| Crystal | Theory | Remark | High-frequency dielectric constant ε_∞ | Static relative permittivity |
|---|---|---|---|---|
| Sn–Zn–O glass (21.3 at.% Sn, 18.1 at.% Zn and 60.6 at.% O) | r2SCAN+rVV10 | a learned potential made the glass | 4.33 | 15.4 |
| Si–Ca–O–N glass (34.4 at.% Si, 6.1 at.% Ca, 28.6 at.% O and 30.9 at.% N) | r2SCAN+rVV10 | a learned potential made the glass | 3.31 | 8.35 |
| La–Si–O glass (20.2 at.% La, 16.5 at.% Si and 63.3 at.% O) | r2SCAN+rVV10 | a learned potential made the glass | 3.39 | 16.5 |
| Si–Mg–O–N glass (28.3 at.% Si, 13.3 at.% Mg, 35 at.% O and 23.3 at.% N) | r2SCAN+rVV10 | a learned potential made the glass | 3.07 | 7.90 |